{"formula": "Sc5SiTe4", "sg": "I4/m, No. 87", "case": "(100) surface plane, d_slab = 9.1 Å", "xc": "DFT (r2SCAN)", "DOS within ~0.2 eV of EF [states/eV per atom]": 0.594}